DFT results

When a HfO<sub>2</sub>(110) [Pca2<sub>1</sub>]/NbFeSb(110) [F-43m] junction is calculated with r²SCAN+rVV10 with HSE06 band edges, the valence offset (film less substrate) is -3.48 eV and the conduction offset (film less substrate) is 1.31 eV.

We ran r²SCAN+rVV10 with HSE06 band edges on an InSe(0001) [P-6m2]/BAs(111)B [F-43m] junction and found that its valence offset (film less substrate) is -0.30 eV and its conduction offset (film less substrate) is -0.95 eV.

We ran r²SCAN+rVV10 with HSE06 band edges on a CdTe(110) [F-43m]/InGaO<sub>3</sub>(10-12) [P6<sub>3</sub>/mmc] junction and found that its valence offset (film less substrate) is 3.00 eV and its conduction offset (film less substrate) is 0.99 eV.

We ran r²SCAN+rVV10 with HSE06 band edges on R-3c GaF3(01-12) on R-3 MgTiO3(01-12) and found that its valence offset (film less substrate) is -2.69 eV and its conduction offset (film less substrate) is -0.19 eV.